| compound | system | method | remark | net per-cycle Al growth at 400 °C [atoms/nm²] | net per-cycle Ru growth at 400 °C [atoms/nm²] |
|---|---|---|---|---|---|
| thermal AB-cycle ALD of RuAl (A = RuH2(PF3)4, B = Al(CH3)3) on Al-terminated RuAl(100) | doses: 10 Pa for 2 s then 100 Pa for 10 s, with 5 s purges | a mean-field microkinetic model on rev-vdW-DF2 (worse than guessing on published processes) | this model missed its lab check; growth from the precursor alone may be false; the cycles deposit an excess of the co-reactant's metal, with solid AlP favoured; the co-reactant alone keeps depositing its own metal | 3.5 | 0.025 |